Calculated properties

Formula & Symmetry & Method & Calculated maximum gap around the Fermi energy [eV] & Calculated electronic gap between occupied and empty levels [eV] \\
\hline
PtSnS$_3$Se & Cm & HSE06+D3(BJ) & 1.161 & 1.161 \\